compound, space group, system, method, remark, total magnetic moment per cell [μ_B], maximum atom-resolved spin moment [μ_B]
Sc3IrO6, "R-3, no. 148", "neutral point defect V_{Ir} (site 2 of 2), 40 atoms/cell", DFT-LDA, doubtful, 0.000, 0.001